thermal Ir ALD on Ir(111) with CpIr(butadiene) as the precursor and NH₃ as the co-reactant, doses: 10 Pa for 2 s then 100 Pa for 10 s, with 5 s purges by a mean-field microkinetic model on r2SCAN+rVV10//rev-vdW-DF2 (worse than guessing on published processes) (remark: this model missed its lab check; the model has no sink for the precursor's carbon, so any that stays limits growth; no growth of Ir, with solid C favoured; that may be false, as this functional puts deposition too far uphill) -> net Ir atom uptake per ALD cycle at 100 °C 0.00 atoms/nm², net Ir atom uptake per ALD cycle at 200 °C 0.00 atoms/nm², net Ir atom uptake per ALD cycle at 300 °C 0.00 atoms/nm²